Computed values

RbUO3 [Pm-3m], (100) surface by r2SCAN (remark: may be polar) -> surface energy 0.89 J/m2
BaGdCuO2(BO3) [#100] by r2SCAN (remark: the magnetic order is undecided) -> magnetization M 0.00 Bohr magnetons per atom